When the aqueous oxidation of the Si-H bond of Si(SiH3)3-H (a cluster model of silicon) by H2O2 with HF (3 further explicit waters, etchant at 1 mol/L, its parts already together, one-step oxidation) is calculated with LC-ωPBE-D3(BJ)/SMD//B3LYP-D4 (remark: this method missed its lab check), the Gibbs energy of activation at 25 °C taken as the largest increase from the reactants or any preceding minimum is 164.2 kJ mol⁻¹ and the log10 of the Eyring rate constant per bond (s⁻¹) at 25 °C and 1 M preassociated etchant is -16.0.